When gaseous HfOBr (name: bromooxohafnium) is calculated with B2GP-PLYP-D3(BJ)//ωB97X-D3(BJ) (remark: not checked against measurements), the vertical IE is 7.65 eV, the AIE is 7.57 eV, the VEA is 1.84 eV, the adiabatic EA is 1.93 eV and the vertical detachment energy (VDE) of the anion is 2.00 eV.
We ran ωB97M-V//ωB97X-D3(BJ) on gaseous CrO2Cl2 (name: dichlorodioxochromium) (remark: not checked against measurements; the double hybrid and the other functionals disagree) and found that its vertical IE is 12.01 eV.
We ran ωB97M-V//ωB97X-D3(BJ) on gaseous Sb(OEt) (name: ethoxoantimony) (remark: not checked against measurements) and found that its vertical IE is 7.75 eV, its AIE is 7.55 eV, its VEA is 1.05 eV, its adiabatic EA is 1.18 eV and its vertical detachment energy (VDE) of the anion is 1.24 eV.
When gaseous Pt(C2H4)(CO)2 (name: dicarbonyl(ethylene)platinum) is calculated with ωB97M-V//ωB97X-D3(BJ) (remark: not checked against measurements), the vertical IE is 9.13 eV, the AIE is 8.30 eV, the VEA is 0.15 eV, the adiabatic EA is 0.30 eV and the vertical detachment energy (VDE) of the anion is 0.36 eV.
When gaseous Ir(Me-amd) (name: (N,N'-dimethylacetamidinato)iridium) is calculated with PBE0-D3(BJ)//ωB97X-D3(BJ) (remark: not checked against measurements), the vertical IE is 6.05 eV, the AIE is 5.94 eV, the VEA is 0.29 eV, the adiabatic electron affinity (AEA) for forming the rearranged anion is 0.78 eV and the vertical detachment energy of the isomerized anion is 1.34 eV.
We ran B2GP-PLYP-D3(BJ)//ωB97X-D3(BJ) on gaseous SiMe(NMe2)2 (name: bis(dimethylamido)(methyl)silicon) (remark: not checked against measurements) and found that its vertical IE is 6.30 eV, its AIE is 5.04 eV, its VEA is 0.10 eV, its adiabatic EA is 0.84 eV and its vertical detachment energy (VDE) of the anion is 1.47 eV.
When gaseous CuCl2 (name: copper dichloride) is calculated with PBE0-D3(BJ)//ωB97X-D3(BJ), the vertical IE is 11.01 eV.
When gaseous NbH5 (name: niobium pentahydride) is calculated with PBE0-D3(BJ)//ωB97X-D3(BJ) (remark: not checked against measurements), the vertical IE is 10.99 eV, the adiabatic ionization energy (rearranged cation) is 7.70 eV, the VEA is 1.43 eV, the adiabatic EA is 1.71 eV and the vertical detachment energy (VDE) of the anion is 1.90 eV.